Q: What does r²SCAN give for TiCo2NiSi2 (P2_1/m)?
A: The lattice constant a is 5.620 Å, the b is 3.624 Å and the c lattice constant is 6.913 Å.

Task: estimate the r²SCAN result for ordered AlAs0.5Sb0.5 (R-3m).
Answer: lattice constant a 3.812 Å, c lattice constant 19.82 Å, mass density 5.006 g/cm3, mean NN distance 2.697 Å and mean separation ⟨d⟩ between arsenic and its 6 closest neighbors 2.638 Å

Q: What does r²SCAN give for the Hf(W) defect (site 2 of 3) in NbW6Mo (Cmmm) (substitution level 1/24)?
A: The lattice constant a is 6.371 Å, the b is 9.036 Å, the c lattice constant is 4.503 Å, the average bond length at the dopant site (8 nearest neighbors) is 2.802 Å and the change in average atomic volume is 0.737 %.

Task: estimate the r²SCAN result for Lu substituting for Y in CaYIr4 (F-43m) (1 in 4).
Answer: lattice constant a 7.522 Å, average bond length at the dopant site (16 nearest neighbors) 3.135 Å and change in average atomic volume -0.375 %

Task: estimate the PBEsol result for the Mn(Al) defect (next to 6 Al and 6 Ti) in r-TiAl2 (x_Mn = 12.5%).
Answer: lattice constant a 3.882 Å, c lattice constant 24.19 Å, average bond length at the dopant site (12 nearest neighbors) 2.751 Å and change in average atomic volume -2.369 %

Q: What does r²SCAN give for HgP2 (P63/mmc)?
A: The lattice constant a is 3.278 Å and the c lattice constant is 15.23 Å.

Q: What does r²SCAN give for V2GaC (R-3m)?
A: The lattice constant a is 2.923 Å, the c lattice constant is 19.36 Å, the mass density is 6.385 g/cm3, the mean NN distance is 2.187 Å and the smallest interatomic separation is 2.009 Å.
When V2GaC (P63/mmc) is measured, the density is 6.39 g/cm³ (theoretical density from lattice parameters).

Task: estimate the r²SCAN result for KNaCdSnS4 (C2).
Answer: lattice constant a 9.908 Å, b 8.698 Å, c lattice constant 7.008 Å, mass density 3.276 g/cm3, mean NN distance 2.567 Å and mean separation ⟨d⟩ between tin and its 4 closest neighbors 2.397 Å

Task: estimate the HSE06 result for the Se(Br) defect (site 4 of 5) in Y6NiBr10 (P-1) (substitution level 1/20).
Answer: lattice constant a 7.319 Å, b 9.112 Å, c lattice constant 9.118 Å, average bond length at the dopant site (2 nearest neighbors) 2.642 Å and change in average atomic volume -0.235 %

Task: estimate the r²SCAN result for La substituting for Ca in Ca2MnNi3As4 (C222) (1 in 6).
Answer: lattice constant a 5.886 Å, b 5.886 Å, c lattice constant 9.831 Å, average bond length at the dopant site (16 nearest neighbors) 3.212 Å and change in average atomic volume 1.034 %

Q: What does r²SCAN give for the Au(Si) defect in chalcopyrite MgSiAs2 (I-42d) (substitution level 1/8)?
A: The lattice constant a is 5.925 Å, the c lattice constant is 10.78 Å, the average bond length at the dopant site (4 nearest neighbors) is 2.513 Å and the change in average atomic volume is 1.161 %.

Task: estimate the r²SCAN result for the Rh(Ga) defect in chalcopyrite AgGaSe2 (substitution level 1/10).
Answer: lattice constant a 5.985 Å, c lattice constant 11.07 Å, average bond length at the dopant site (4 nearest neighbors) 2.397 Å and change in average atomic volume -0.321 %

Task: estimate the r²SCAN result for Y6GeTe3Se2 (C2/m).
Answer: lattice constant a 7.283 Å, b 12.60 Å and c lattice constant 7.458 Å

Q: What does PBEsol give for a (110) film of PtPdTe4 (about 12 Å thick (on the ordered crystal's own axes))?
A: The lattice constant a is 7.002 Å, the b is 10.99 Å, the mean NN distance is 2.615 Å and the z_max − z_min of the atomic positions is 11.14 Å.

Q: What does r²SCAN give for the Pb(Pt) defect (next to 2 Cu and 10 Pt) in Pt7Cu (Fm-3m) (x_Pb = 3.57%)?
A: The lattice constant a is 7.846 Å, the average bond length at the dopant site (12 nearest neighbors) is 2.815 Å and the change in average atomic volume is 1.492 %.

Q: What does PBEsol give for the Fe(Rh) defect in LaRh2Zn3 (P6/mmm) (substitution level 1/12)?
A: The lattice constant a is 5.333 Å, the c lattice constant is 4.133 Å, the average bond length at the dopant site (6 nearest neighbors) is 2.576 Å and the change in average atomic volume is -0.274 %.